Simulation summary

C8H13NO2 (P21, #4) was studied in r2SCAN+rVV10, where its ratio of bulk modulus to shear modulus equals 2.00, its compressional wave velocity equals 3.77 km s⁻¹, its transverse sound velocity equals 2.07 km s⁻¹, its mean sound velocity vm equals 2.30 km s⁻¹, its T_Debye equals 340 K and its theoretical minimum κL equals 1.1 W m-1 K-1. TlSnCl3 (thallium trichlorostannate) (R-3, #148) was studied in DFT-HSE06, where its theoretical direct band gap equals 4.37 eV, its theoretical energy gap including spin-orbit interaction equals 4.01 eV and its theoretical minimum vertical band gap in the presence of SOC equals 4.12 eV. CoPt(NH3)4(C2O4)2·4H2O (I222, #23) was studied in r2SCAN+U+rVV10, where its conduction-band effective mass along a equals 14 mₑ and its electron effective mass along b equals 24 mₑ. RbSb2 (C2/m) was studied in r2SCAN+rVV10, where its energy offset between the first and second valence bands equals 0.99 eV. Zr10Ir3Pt3 (P-62m, #189) was studied in DFT-r2SCAN, where its DOS at EF with SOC equals 0.90 per eV per atom and its cohesive energy including spin-orbit coupling equals 6.52 eV atom⁻¹. C9H10HoNO9 (P-1) was studied in r2SCAN+rVV10, where its enthalpy of formation equals -0.98 eV atom⁻¹. SrSn5Cl12 (C2/m, #12) was studied in r2SCAN+rVV10, where its electric field gradient Vzz at Sr equals 4.43 ×10²¹ V/m², its Sr quadrupolar asymmetry parameter ηQ equals 0.01, its abs(CQ) for Sr equals 32.7 MHz and its highest nuclear quadrupole resonance frequency of strontium equals 5.45 MHz. Rb2SOF4 (Cmcm, #63) was studied in DFT-r2SCAN, where its density of states effective mass for electrons equals 5.1 mₑ, its conduction-band effective DOS at room temperature equals 2.9e+20 cm^-3, its gap to the next-higher conduction band equals 0.02 eV, its effective hole mass equals 15 mₑ, its hole DOS effective mass equals 22 mₑ and its 300 K effective density of valence-band states NV equals 2.6e+21 cm^-3.